Compound, Symmetry, Method, Remark, Bulk modulus B_0 [GPa]
BCoLuN, No. 129, MACE-MPA-0 (machine-learned potential), -, 214
O4WYb, No. 65, r2SCAN meta-GGA, -, 173
PtAg2Cu3, P2/m, SevenNet-l3i5 (machine-learned potential), -, 145
AsCu4Mg4P3, No. 107, MACE-MPA-0 (machine-learned potential), -, 94
Mg5S4Se, I4/mmm, r2SCAN meta-GGA, -, 77
Al3Ga2GeLa6, No. 5, PET-MAD-S 1.6 (machine-learned potential), doubtful: the cell is unstable against strain in DFT, 51
AgCuGa2O4, No. 187, GGA-PBEsol, -, 161
C3Nb3Zr, No. 160, GGA-PBEsol, -, 231